Calculated properties

At the r²SCAN level, Ti2WP2 [P4/mbm] shows a resistivity times mean free path along worst axis of 13.1 ×10⁻¹⁶ Ω m².
According to r2SCAN+rVV10, Ba₂CuAsP [Pmmn, #59] has a quadrupole coupling size (Cu) of 33.9 MHz, a highest NQR line (Cu) of 17.0 MHz, a field gradient Vzz (As) of 18.9 ×10²¹ V/m², a field gradient's asymmetry (As) of 0.50, a quadrupole coupling size (As) of 142 MHz and a highest NQR line (As) of 74.1 MHz.